Calculated properties

When BaAg<sub>2</sub>PtSi [I4mm] is calculated with DFT (PBEsol), the lowest optical phonon at the zone centre (negative if imaginary) is 67.80 cm⁻¹, the resistivity from phonons at 300 K (in the basal plane) is 34.77 μΩ cm, the resistivity from phonons at 300 K (along c) is 30.02 μΩ cm, the electron-phonon coupling constant λ is 0.547 and the electrons' mean free path at 300 K is 5.051 nm. We ran HSE06 hybrid DFT on InGaPSb [Pmm2] and found that its computed smallest direct gap is 0.561 eV. When BaSr<sub>2</sub>Y<sub>4</sub>O<sub>9</sub> [R3] is calculated with rSCAN, the computed band gap is 4.20 eV. When MgInBr2Cl [P4/mmm] (+3% uniaxial strain along [110]) is calculated with HSE06 hybrid DFT, the mean transverse strain is -0.760 %. We ran DFT (PBEsol) on MgScIrCu [F-43m] and found that its density of states within about 0.2 eV of the Fermi level is 0.542 states/eV per atom, its mean Fermi velocity is 5.024 10⁵ m/s, its shear modulus (Hill average) is 40.98 GPa, its Young's modulus (Hill average) is 110.8 GPa, its elastic constant C11 is 150.2 GPa and its elastic constant C12 is 112.7 GPa. When LiLu<sub>2</sub>RuO<sub>6</sub> [P2<sub>1</sub>/c] is calculated with r2SCAN meta-GGA (remark: doubtful: differences from other cells or methods may come from unequal k-meshes, smearings or other settings), the largest spin moment on one atom is 1.758 μB. We ran BEEF-vdW on Ga<sub>2</sub>GeSe [I-42d] and found that its computed band gap is 0.00 eV. When Ba<sub>3</sub>In<sub>4</sub>O<sub>9</sub> [R32] is calculated with DD-r2SCANH, the computed band gap is 4.04 eV.